DFT results

amorphous InGaZnO4, Ga atom (bonded to 5 O; 3.89 Å from the defect) at an O vacancy holding one H (charge +1; as H on metal; the missing O was bonded to 2 In and 1 Zn; nearest metals In at 2.1 Å, In at 2.1 Å, Zn at 2.3 Å, Ga at 2.9 Å and Zn at 3.1 Å); LAK on r²SCAN geometries (remark: such values missed their lab check; a learned potential made the glass; the structure isn't a minimum in HSE06); NQCC C_Q for Ga-71 14.1 MHz